We ran r2SCAN on interstitial B in ZnHf3N2 (zinc hafnium nitride) (space group P63/mmc) and found that its B binding energy (one added atom) is 1.46 eV, its ΔV_rel(B_i) is -3.3 Å3 and its net spin moment change of the simulation cell after inserting one boron atom is 0.00 Bohr magnetons. We ran RPBE on intermetallic Cu2AuInBi2(021) (space group Cmcm) (remark: relaxed again to a volume 9% larger than its try's) and found that its S adsorption energy (RPBE) is -0.63 eV. We ran r²SCAN+rVV10 on Sn3Te2Se(10-11) (space group P-3m1) and found that its E_surf is 0.36 J/m². We ran r²SCAN+rVV10 on intermetallic Mg8Pd (space group I4/mmm) and found that its {001} Wulff area fraction is 4.1 %.